Computed values

Calculations on Co_2/SiO₂(101) (α-cristobalite, 2.4 OSiMe3 nm⁻², 2.4 OH nm⁻²) (most stable configuration found, no reaction with the surface) with r²SCAN+rVV10 (remark: this method missed its lab check; an atom lies within the surface; rests on an intact structure that is metastable against reacting with the surface; the reference is hcp Co, though this method puts fcc lower) yield an energy per atom relative to the bulk metal of 3.15 eV.
With PBEsol, we obtain for a 4-atom Co cluster on bare rutile TiO2(110) (lowest form found, unreacted with the surface) (remark: the same calculation in r2SCAN+rVV10 missed its lab check; depends on the slab's thickness) an energy per atom relative to the bulk metal of 1.93 eV and a binding energy per atom against free atoms (positive if bound) of 3.89 eV.
Calculations on a 6-atom Zn cluster on bare β-Si₃N₄(0001) (most stable configuration found, no reaction with the surface) with PBEsol (remark: the same calculation in r2SCAN+rVV10 missed its lab check; a cluster changed between flat and heaped in this method; the surface is metastable, as it has a lower form; the flat form isn't level) yield an energy per atom relative to the bulk metal of -0.32 eV, a binding energy per atom against free atoms (positive if bound) of 1.90 eV, an energy to split into adsorbed clusters of 4 and 2 atoms of 0.55 eV and an energy to split into adsorbed clusters of 3 and 3 atoms of -1.72 eV.
Calculations on a 2-atom Nb cluster on the bare GaN(10-10) surface (most stable configuration found, no reaction with the surface) with PBEsol (remark: the same calculation in r2SCAN+rVV10 missed its lab check; rests on an intact structure that is metastable against reacting with the surface) yield an energy per atom relative to the bulk metal of 2.16 eV.